compound & symmetry & system & theory & remark & result \\
\hline
Ta4AgAu & P1 & - & GGA-PBEsol & doubtful: it relaxed to a cell whose proportions differ from the given one's by over 8% & density of electronic states g(E) within roughly 0.4 eV on either side of the Fermi level 0.808 states/eV per atom; alloy formation enthalpy from the C2/m parent compounds Ta$_2$Au and Ta$_2$Ag -1.717 meV/atom \\
Pd3Te2Se2 & Cm & - & HSE06+D3(BJ) & - & density of electronic states g(E) within roughly 0.4 eV on either side of the Fermi level 0.341 states/eV per atom \\
Rh$_6$BaSi$_4$ & No. 187 & Sn$_\text{Si}$ (9-fold site), with 25% tin & GGA-PBEsol & - & density of electronic states g(E) within roughly 0.4 eV on either side of the Fermi level 0.390 states/eV per atom \\
Fe4PdNi7 & P-1 & neutral Pd-on-Fe antisite (next to 3 Fe, 8 Ni and 1 Pd), 24-atom cell & r2SCAN+rVV10 & - & density of electronic states g(E) within roughly 0.4 eV on either side of the Fermi level 0.785 states/eV per atom; spin polarisation of the electronic states near the Fermi level -64.85 %; total spin moment per cell 32.09 μ_B; maximum spin magnetic moment on a single atom 3.150 μ_B \\
MoWTa$_2$S$_8$ & No. 156 & neutral W$_\text{Ta}$ (site 1 of 2), 48 atoms per supercell & r2SCAN+D3(BJ) & - & density of electronic states g(E) within roughly 0.4 eV on either side of the Fermi level 0.288 states/eV per atom \\
Co$_2$La$_5$Te & No. 69 & I$_\text{Te}$, substitution level 1/4 & HSE06 hybrid DFT & - & density of electronic states g(E) within roughly 0.4 eV on either side of the Fermi level 0.730 states/eV per atom \\
Cu$_3$Pd$_4$Pt & No. 51 & - & HSE06 hybrid DFT & - & density of electronic states g(E) within roughly 0.4 eV on either side of the Fermi level 0.455 states/eV per atom \\
Bi$_2$ZnSr & No. 139 & - & EV93 & doubtful & density of electronic states g(E) within roughly 0.4 eV on either side of the Fermi level 0.218 states/eV per atom \\
Sc3Te4 & Cmmm & Br substituting for Te (5-fold site), 1 in 16 & r2SCAN meta-GGA & - & density of electronic states g(E) within roughly 0.4 eV on either side of the Fermi level 0.450 states/eV per atom \\
Zr$_3$Y$_5$N$_8$ & No. 166 & neutral v$_\text{N}$ (next to 3 Y and 3 Zr), 32 atoms per supercell & GGA-PBEsol & - & density of electronic states g(E) within roughly 0.4 eV on either side of the Fermi level 0.238 states/eV per atom \\
MgGa6Al & P4/mmm & Sn substituting for Ga (next to 8 Ga and 4 Mg), 16.7% Sn & r2SCAN-L & - & density of electronic states g(E) within roughly 0.4 eV on either side of the Fermi level 0.390 states/eV per atom \\
tantalum disilicide & No. 153 & Mo$_\text{Ta}$, substitution level 1/9 & DFT-LDA & - & density of electronic states g(E) within roughly 0.4 eV on either side of the Fermi level 0.300 states/eV per atom \\